SnGe8Si3 (Pm), neutral Si vacancy (site 3 of 3), 24-atom cell | DFT-r2SCAN | mean radial displacement of the defect's first coordination shell (positive outward): -0.028 Å | largest atomic shift in the host crystal: 0.441 Å
CaAg2GeSi (I4mm), neutral Si vacancy, 25-atom cell | DFT-r2SCAN | mean radial displacement of the defect's first coordination shell (positive outward): -0.052 Å | largest atomic shift in the host crystal: 0.151 Å
Ga₇As₅Sb₂ (No. 1), As_Sb⁰ center (site 2 of 2), calculated in a cell of 28 atoms | DFT-HSE06 | mean radial displacement of the defect's first coordination shell (positive outward): -0.128 Å | largest atomic shift in the host crystal: 0.148 Å
LaTi₂Rh₂ (No. 139), La_Ti⁰ center, calculated in a cell of 25 atoms | DFT-r2SCAN | mean radial displacement of the defect's first coordination shell (positive outward): 0.177 Å | largest atomic shift in the host crystal: 0.183 Å
HfPo (No. 194), V_Hf⁰ center, calculated in a cell of 36 atoms | DFT-r2SCAN | mean radial displacement of the defect's first coordination shell (positive outward): -0.256 Å | largest atomic shift in the host crystal: 0.429 Å
Cd₅Hg₃Se₆Te₂ (No. 1), V_Hg⁰ center (next to 4 Se), calculated in a cell of 32 atoms | DFT-r2SCAN | mean radial displacement of the defect's first coordination shell (positive outward): -0.209 Å | largest atomic shift in the host crystal: 0.413 Å
BaP₂O₄H₄ (No. 68), V_Ba⁰ center, calculated in a cell of 44 atoms | r²SCAN+D3(BJ) | mean radial displacement of the defect's first coordination shell (positive outward): 0.457 Å | largest atomic shift in the host crystal: 0.595 Å
Al₃As₂Sb (No. 1), V_As⁰ center (site 1 of 4), calculated in a cell of 24 atoms | DFT-PBEsol | mean radial displacement of the defect's first coordination shell (positive outward): -0.121 Å | largest atomic shift in the host crystal: 0.621 Å